Computed values

Ge2 In2 Ti1 V3 [No. 156]; r2SCAN+rVV10; ΔHf: 0.06 eV per atom
C1 Ga1 Ru3 [No. 221]; MACE-MPA-0 (machine-learned potential); ΔHf: 0.06 eV per atom
Fe6 Mn1 Ni7 [No. 123]; r²SCAN; density of states within about 0.4 eV of the Fermi energy: 0.576 states/eV per atom; spin polarisation of the electronic states near the Fermi level: -47.23 %; maximum local spin moment: 3.427 Bohr magnetons
Al1 As1 Ga3 Sb3 [No. 156], +1% (0001) biaxial strain; GGA-PBEsol; cell volume per atom: 27.7 Å3/atom
BiSbTe3, sheet, +2% uniaxial strain along a shortest lattice vector; HSEsol; E_vac − E_CBM: 4.47 eV
Cd1 Cu2 S2 Se2 Sn1 [No. 42]; HSE; cell volume per atom: 23.1 Å3/atom
K2PdTe2 [Cmc21]; HSE; calculated direct band gap: 1.946 eV; median photon energy hν for optical transitions: 4.245 eV
ordered GaSe0.625S0.375 [No. 156], under biaxial strain of +2% in the (0001) plane, other dimensions fixed; PET-MAD-S 1.6+D3(BJ) (machine-learned potential); E_strain: 7.506 meV atom⁻¹; mean in-plane stress (negative in compression): 2.463 GPa
Ge1 Pt1 S3 Se1 [No. 6], using the ZrPtS3Se cell parameters; HSE; calculated direct band gap: 1.692 eV
Co8 Ge4 Li3 Zn1 [No. 139]; GAM; ΔHf: -0.01 eV per atom
P1 Sb1 Si1 Zn1 [No. 9]; GGA-PBEsol; average distance from the Sb site to its 4 nearest neighbors: 2.593 Å
GaIn3P2Sb2 [Amm2]; r2SCAN+SOC; cell volume per atom: 28.7 Å3/atom
ScAu6Bi [P4/mmm]; SevenNet-l3i5 (machine-learned potential) (remark: doubtful: it relaxed to a cell whose proportions differ from the given one's by over 8%); cell volume per atom: 19.6 Å3/atom
Li1 Na1 O6 Te1 Ti1 [No. 146]; r²SCAN; E_onset (α = 10 μm⁻¹): 3.969 eV; reflectance (589 nm): 11.86 %; refractive index n (λ = 589 nm): 2.050; optical extinction coefficient at a wavelength of 589 nm: 0.000; refractive index n (λ = 193 nm): 2.381; optical extinction coefficient at a wavelength of 193 nm: 0.622
Cu1 Na2 S4 Sb1 [No. 42]; GGA-PBEsol (remark: doubtful: it relaxed to a cell whose proportions differ from the given one's by over 8%); cell volume per atom: 24.0 Å3/atom
Au5 Mn1 [No. 59], under biaxial strain of +2.4% in the (100) plane, other dimensions fixed; GGA-PBEsol (remark: doubtful); E_strain: 17.61 meV atom⁻¹
Sc4Mn4PbSi3 [I4mm], spins ferromagnetic; HSE; magnetization M: 1.29 μB per atom
fergusonite LuTaO4 [No. 15]; HSE; calculated energy band gap: 5.67 eV
La1 Na2 O6 Ru1 [No. 225]; MACE-MPA-0 (machine-learned potential); cell volume per atom: 15.3 Å3/atom
CsInMo2O8 [P-3m1], -2.4% uniaxial strain along [11-20]; HSE; lattice parameter a: 5.885 Å; unit-cell parameter c: 8.380 Å; calculated density: 3.816 g/cm3; average nearest-neighbor distance: 1.904 Å; minimum distance from Cs to its nearest neighbors: 3.283 Å; longest center-to-vertex distance in the Cs coordination polyhedron: 3.507 Å
ordered TiBr2.5Cl0.5 [No. 38]; optB86b-vdW (remark: doubtful: it includes the strain energy of another functional's geometry); ΔHf: -1.60 eV per atom
Br6 Sb1 Sn1 Tl1 [No. 149], -3.6% (0001) biaxial strain; r2SCAN+rVV10; calculated direct band gap: 2.252 eV
Sc3FeO6 [R-3]; PBEsol+SOC (remark: not the ground state); maximum local spin moment: 3.930 Bohr magnetons; highest atom-resolved orbital moment mL in absolute value: 0.193 Bohr magnetons
Al6 As5 B1 P2 [No. 44]; PET-OMAD-S (machine-learned potential); arithmetic mean of the Voigt and Reuss shear moduli: 41.42 GPa; E_VRH: 105.6 GPa; ν (Hill average): 0.274; calculated Vickers hardness (empirical relation): 6.254 GPa; isotropic aggregate VP: 6.179 km s⁻¹; S-wave velocity of the polycrystalline material: 3.446 km s⁻¹